AlBiO3 (C2/m, #12), (100) surface, t_film = 11.8 Å | DFT-PBE | ionisation energy: 5.88 eV
Co6Fe2Ni6PdPt (I-42m, #121) | PW91 | density of electronic states g(E) within roughly 0.4 eV on either side of the Fermi level: 1.127 states/eV per atom | spin polarisation of the electronic states near the Fermi level: -50.72 % | maximum atom-resolved spin moment: 2.628 Bohr magnetons
AlCu (R-3m, #166), (11-20) surface, t_film = 4.2 Å | DFT (LDA) | density of electronic states g(E) within roughly 0.2 eV on either side of the Fermi level: 0.591 states/eV per atom
PtNi3 (C2/c), (001) surface, 7.3 Å film | DFT (LDA) | work function Φ: 5.24 eV
BiK2SbTe4 (C2/m, #12), (010) surface, t_film = 11.2 Å | DFT-PBE | computed VBM–CBM gap: 0.93 eV
beta-Sn (I41/amd, #141), (100) surface, t_film = 14.5 Å | DFT (LDA) | density of electronic states g(E) within roughly 0.2 eV on either side of the Fermi level: 0.537 states/eV per atom
I2Te2Th (C2/m, #12), 2D form, 3 monolayers | rVV10 | ionisation energy: 5.48 eV
MgO2Zn (Cm, #8) | DFT-PBEsol | unit cell dimension a: 11.77 angstrom | unit cell dimension b: 3.268 angstrom | c lattice constant: 7.621 angstrom
S (P3221, #154), substitutional arsenic dopant, 1 out of 27 | DFT-PBE | c lattice constant: 4.416 angstrom | average distance from the impurity site to the 2 nearest atoms: 2.269 angstrom | change in average atomic volume: 2.824 %
3C-Ag, (001) surface, t_film = 6.2 Å | PET-OMAD-S (machine-learned potential) | surface energy: 1.17 J m⁻² [measured: Ag (Fm-3m): mean surface energy = 1.14 J/m² (crystal-vapour)]
MnP, film with its surfaces parallel to the (100) planes, roughly 10 Å in thickness, outermost P sites occupied by Te | DFT-PBEsol | avg. NN distance r_NN: 2.312 angstrom | distance between the outermost atomic planes: 11.32 angstrom | first-neighbor distance from a substitutional site to the film's host atoms: 2.678 angstrom
ScSn3 (P63/mmc, #194), (0001) surface, t_film = 5.6 Å | DFT-r2SCAN | surface energy: 0.37 J m⁻²